Calculated properties

According to PET-OMat-S+D3(BJ) (machine-learned potential), Na3CrSiCO7 (P21/m) has a bulk modulus of 79 GPa.

According to r²SCAN, Fe substituting for Ni in Rb2CdNiF6 (Fm-3m) (1 in 4) (remark: not the ground state; doubtful: the run may have ended in a false, metastable or unconverged electronic or spin state) has a calculated widest band gap in the vicinity of the Fermi level of 2.803 eV and a calculated occupied-unoccupied gap of 0.000 eV.